Formula, Symmetry, System, Functional, Remark, Result
(11-20) CaLaPd4Ga2 surface, "P-6m2, #187", film thickness 10.9 Å, r²SCAN+SOC, doubtful, DOS within ~0.2 eV of EF 0.534 states/eV per atom
Sr3Al2MoO9, "P-3m1, #164", "neutral Mo-on-Al antisite defect, 45-site supercell", DFT (PBEsol), -, net magnetic moment of the simulation cell (spin only) 2.997 μ_B; max. atomic spin moment ms 0.603 μ_B
(100) CdSnZn2Te4 surface, "I-4, #82", film thickness 9.8 Å, r2SCAN meta-GGA, -, ionization energy 5.3 eV
VSnS4, "C2/m, #12", "atomically thin sheet, number of layers: 1", HSE06+D3(BJ), "doubtful: the cells may be in different spin or electronic states, so their differences needn't come from the stated change", max. atomic spin moment ms 1.118 μ_B